Simulation summary

Compound, Symmetry, Method, Remark, Result
Rb₂TeO₂F₄, C2/m, SevenNet-l3i5 (machine-learned potential), -, "G_VRH 5.47 GPa; polycrystalline Young's modulus (Hill) 14.71 GPa; ν (Hill average) 0.344; speed of sound (longitudinal, polycrystalline) 2.375 km/s; polycrystalline transverse sound velocity 1.158 km/s; Debye temperature derived from elastic moduli 146.8 K"
Cu2Si, P-62m, PET-MAD-S 1.6 (machine-learned potential), -, G_VRH 37.75 GPa; polycrystalline Young's modulus (Hill) 103.1 GPa; second-order elastic constant C11 222.1 GPa; second-order elastic constant C12 105.6 GPa; second-order elastic constant C13 86.66 GPa; second-order elastic constant C33 170.1 GPa
CuAu-type InCuS₂, -, PET-OMat-S+D3(BJ) (machine-learned potential), -, G_VRH 24.13 GPa; polycrystalline Young's modulus (Hill) 65.23 GPa; second-order elastic constant C11 118.9 GPa; second-order elastic constant C12 39.92 GPa; second-order elastic constant C13 63.03 GPa; second-order elastic constant C33 89.46 GPa
PtCuMo₆, Pm-3, DFT-r2SCAN, -, "G_VRH 105.3 GPa; polycrystalline Young's modulus (Hill) 279.3 GPa; mixing enthalpy with respect to Pm-3n Mo₃Pt and Pm-3n Mo₃Cu -10.48 meV per atom; ν (Hill average) 0.327; speed of sound (longitudinal, polycrystalline) 5.971 km/s; polycrystalline transverse sound velocity 3.030 km/s"
CuV₉, Cmmm, MACE-MPA-0 (machine-learned potential), -, "G_VRH 36.50 GPa; polycrystalline Young's modulus (Hill) 102.3 GPa; ν (Hill average) 0.402; speed of sound (longitudinal, polycrystalline) 5.811 km/s; polycrystalline transverse sound velocity 2.357 km/s; Debye temperature derived from elastic moduli 336.3 K"
Pd₂CaSrO₆, Amm2, MACE-MPA-0 (machine-learned potential), -, "G_VRH 59.14 GPa; polycrystalline Young's modulus (Hill) 152.7 GPa; highest Γ-point phonon frequency of the simulation cell 496.1 cm-1; mixing enthalpy with respect to Cmcm CaPdO₃ and Cmcm SrPdO₃ 4.430 meV per atom; ν (Hill average) 0.291; speed of sound (longitudinal, polycrystalline) 5.805 km/s"
Mg₃SbAs₅, Cc, PET-OMAD-S (machine-learned potential), -, "G_VRH 27.01 GPa; polycrystalline Young's modulus (Hill) 69.19 GPa; highest Γ-point phonon frequency of the simulation cell 297.4 cm-1; mixing enthalpy with respect to Cmce MgSb₂ and Cmce MgAs₂ 15.35 meV per atom; ν (Hill average) 0.281; speed of sound (longitudinal, polycrystalline) 4.337 km/s"
Cu₅Pd₆Ta, Cmmm, PET-OMAD-S (machine-learned potential), -, "G_VRH 66.35 GPa; polycrystalline Young's modulus (Hill) 176.9 GPa; ν (Hill average) 0.333; speed of sound (longitudinal, polycrystalline) 4.767 km/s; polycrystalline transverse sound velocity 2.384 km/s; Debye temperature derived from elastic moduli 334.6 K"
GaMn₈Ge₃, Amm2, SevenNet-l3i5 (machine-learned potential), doubtful: it relaxed to a cell whose proportions differ from the given one's by over 8%, "G_VRH 58.59 GPa; polycrystalline Young's modulus (Hill) 156.5 GPa; highest Γ-point phonon frequency of the simulation cell 394.1 cm-1; mixing enthalpy with respect to I4/mmm Mn₂Ge and I4/mmm Mn₂Ga -19.78 meV per atom; ν (Hill average) 0.335; speed of sound (longitudinal, polycrystalline) 5.529 km/s"
Cs₂BrClF₁₂, R-3, SevenNet-0 (machine-learned potential), -, G_VRH 5.90 GPa; polycrystalline Young's modulus (Hill) 15.17 GPa; second-order elastic constant C11 22.00 GPa; second-order elastic constant C12 7.39 GPa; second-order elastic constant C13 4.62 GPa; second-order elastic constant C33 28.92 GPa
Ta₂TiGe₃Si₃, C2, PET-OMAD-S (machine-learned potential), -, G_VRH 110.4 GPa; polycrystalline Young's modulus (Hill) 267.8 GPa; ν (Hill average) 0.213
ZnSi₂O₅, Cmcm, MACE-MPA-0+D3(BJ) (machine-learned potential), -, "G_VRH 77.89 GPa; polycrystalline Young's modulus (Hill) 205.0 GPa; ν (Hill average) 0.316; speed of sound (longitudinal, polycrystalline) 8.207 km/s; polycrystalline transverse sound velocity 4.258 km/s; Debye temperature derived from elastic moduli 664.5 K"
CrMoP₄, Cm, PET-OMat-S (machine-learned potential), -, "G_VRH 104.5 GPa; polycrystalline Young's modulus (Hill) 256.9 GPa; highest Γ-point phonon frequency of the simulation cell 463.5 cm-1; ν (Hill average) 0.230; speed of sound (longitudinal, polycrystalline) 7.367 km/s; polycrystalline transverse sound velocity 4.365 km/s"
In₈IrCo₃, P422, MACE-MPA-0 (machine-learned potential), -, "G_VRH 41.04 GPa; polycrystalline Young's modulus (Hill) 103.1 GPa; highest Γ-point phonon frequency of the simulation cell 189.9 cm-1; mixing enthalpy with respect to I4/mcm IrIn₂ and I4/mcm CoIn₂ -3.797 meV per atom; ν (Hill average) 0.256; speed of sound (longitudinal, polycrystalline) 3.691 km/s"
Zn4SiGe3O12, P-1, MACE-MPA-0 (machine-learned potential), -, "G_VRH 104.8 GPa; polycrystalline Young's modulus (Hill) 267.6 GPa; highest Γ-point phonon frequency of the simulation cell 714.3 cm-1; mixing enthalpy with respect to Pnma ZnGeO₃ and Pnma ZnSiO₃ 3.771 meV per atom; ν (Hill average) 0.276; speed of sound (longitudinal, polycrystalline) 7.416 km/s"
WMo₇N₈, C2/m, PET-OMat-S (machine-learned potential), -, "G_VRH 201.7 GPa; polycrystalline Young's modulus (Hill) 509.3 GPa; highest Γ-point phonon frequency of the simulation cell 598.4 cm-1; mixing enthalpy with respect to P63/mmc MoN and P63/mmc WN 8.466 meV per atom; ν (Hill average) 0.263; speed of sound (longitudinal, polycrystalline) 7.941 km/s"
Al₃MnY₃Si₂, P-62m, DFT-PBEsol, not the ground state, G_VRH 74.38 GPa; polycrystalline Young's modulus (Hill) 178.0 GPa; second-order elastic constant C11 174.3 GPa; second-order elastic constant C12 41.52 GPa; second-order elastic constant C13 68.07 GPa; second-order elastic constant C33 179.9 GPa
Hf4Ta3C7, C2/m, PET-MAD-S 1.6 (machine-learned potential), -, "G_VRH 157.3 GPa; polycrystalline Young's modulus (Hill) 385.5 GPa; highest Γ-point phonon frequency of the simulation cell 641.2 cm-1; ν (Hill average) 0.225; speed of sound (longitudinal, polycrystalline) 5.740 km/s; polycrystalline transverse sound velocity 3.418 km/s"
MgBa, Pmma, PET-OMat-S (machine-learned potential), -, "G_VRH 9.87 GPa; polycrystalline Young's modulus (Hill) 23.69 GPa; ν (Hill average) 0.200; speed of sound (longitudinal, polycrystalline) 2.868 km/s; polycrystalline transverse sound velocity 1.756 km/s; Debye temperature derived from elastic moduli 166.1 K"
RbCsH₂Br₃Cl, C2, PET-OMat-S (machine-learned potential), -, "G_VRH 4.45 GPa; polycrystalline Young's modulus (Hill) 11.53 GPa; highest Γ-point phonon frequency of the simulation cell 1325 cm-1; mixing enthalpy with respect to I422 CsRbH₂Cl₄ and I422 CsRbH₂Br₄ -1.744 meV per atom; ν (Hill average) 0.296; speed of sound (longitudinal, polycrystalline) 2.251 km/s"
CoIrMnGe, F-43m, PET-OMat-S (machine-learned potential), -, G_VRH 68.11 GPa; polycrystalline Young's modulus (Hill) 182.2 GPa; second-order elastic constant C11 243.2 GPa; second-order elastic constant C12 158.1 GPa; second-order elastic constant C44 93.39 GPa; ν (Hill average) 0.337
Ru₄YAs₁₂, Im-3, SevenNet-l3i5 (machine-learned potential), -, G_VRH 27.86 GPa; polycrystalline Young's modulus (Hill) 77.23 GPa; second-order elastic constant C11 163.8 GPa; second-order elastic constant C12 87.54 GPa; second-order elastic constant C44 22.54 GPa; highest Γ-point phonon frequency of the simulation cell 268.3 cm-1
PdCoTi₂, Cmmm, EAM (force field), -, G_VRH 36.65 GPa; polycrystalline Young's modulus (Hill) 100.9 GPa; second-order elastic constant C11 177.3 GPa; second-order elastic constant C12 91.58 GPa; second-order elastic constant C13 134.7 GPa; second-order elastic constant C33 156.5 GPa
Ni₄Pd₅Co₄, I4/m, EAM (force field), -, G_VRH 49.92 GPa; polycrystalline Young's modulus (Hill) 136.1 GPa; second-order elastic constant C11 209.3 GPa; second-order elastic constant C12 135.5 GPa; second-order elastic constant C13 152.7 GPa; second-order elastic constant C33 197.6 GPa
PtPd₃K₄Rb₂Cs₂Te₈, P1, MACE-MPA-0 (machine-learned potential), -, "G_VRH 7.40 GPa; polycrystalline Young's modulus (Hill) 19.91 GPa; highest Γ-point phonon frequency of the simulation cell 177.3 cm-1; mixing enthalpy with respect to C2 CsRbK₂Pt₂Te₄ and C2 CsRbK₂Pd₂Te₄ -0.913 meV per atom; ν (Hill average) 0.345; speed of sound (longitudinal, polycrystalline) 2.535 km/s"
NiAg2Cu4, R3m, MACE-MPA-0 (machine-learned potential), -, G_VRH 39.55 GPa; polycrystalline Young's modulus (Hill) 106.8 GPa; second-order elastic constant C11 195.6 GPa; second-order elastic constant C12 97.80 GPa; second-order elastic constant C13 72.48 GPa; second-order elastic constant C33 189.7 GPa
ZrKSe₂F, P2₁/m, DFT-PBEsol, -, "G_VRH 14.05 GPa; polycrystalline Young's modulus (Hill) 35.82 GPa; ν (Hill average) 0.275; speed of sound (longitudinal, polycrystalline) 3.315 km/s; polycrystalline transverse sound velocity 1.846 km/s"
Al₄GaP₂As₃, R3m, PET-OMAD-S (machine-learned potential), -, G_VRH 38.37 GPa; polycrystalline Young's modulus (Hill) 97.88 GPa; second-order elastic constant C11 132.0 GPa; second-order elastic constant C12 47.60 GPa; second-order elastic constant C13 38.39 GPa; second-order elastic constant C33 140.7 GPa
Mo₂AsS₂, P2₁/m, PET-OMAD-S (machine-learned potential), -, "G_VRH 57.75 GPa; polycrystalline Young's modulus (Hill) 146.3 GPa; ν (Hill average) 0.267; speed of sound (longitudinal, polycrystalline) 5.241 km/s; polycrystalline transverse sound velocity 2.954 km/s; Debye temperature derived from elastic moduli 383.5 K"
Rh₄Fe₁₆Mo₃Cr, P-43m, MACE-MPA-0 (machine-learned potential), -, "G_VRH 111.8 GPa; polycrystalline Young's modulus (Hill) 284.0 GPa; highest Γ-point phonon frequency of the simulation cell 296.6 cm-1; mixing enthalpy with respect to F-43m CrFe₄Rh and F-43m MoFe₄Rh 2.598 meV per atom; ν (Hill average) 0.270; speed of sound (longitudinal, polycrystalline) 6.171 km/s"
Al₂SeSTe, Cc, WC, -, "G_VRH 18.41 GPa; polycrystalline Young's modulus (Hill) 44.69 GPa; highest Γ-point phonon frequency of the simulation cell 456.5 cm-1; optical transition energy (median) 5.220 eV; ν (Hill average) 0.214; speed of sound (longitudinal, polycrystalline) 3.702 km/s"
NiZr₄Ge, I422, PET-OMat-S (machine-learned potential), -, G_VRH 34.07 GPa; polycrystalline Young's modulus (Hill) 92.31 GPa; second-order elastic constant C11 153.7 GPa; second-order elastic constant C12 95.44 GPa; second-order elastic constant C13 81.36 GPa; second-order elastic constant C33 135.2 GPa